{"compound": "regular silicon-silicon bond near the interface of SiO2 with (001) silicon (structural model 2)", "system": "at a depth of 1.9 Å in the Si from interface 1", "method": "HSE06", "remark": "one site in one model; one charge is only metastable; this method missed its lab check", "defect level (+2/+1) above E_V of silicon [eV]": -0.16, "defect level (+2/0) above E_V of silicon [eV]": -0.75, "defect level (+1/0) above E_V of silicon [eV]": -1.34}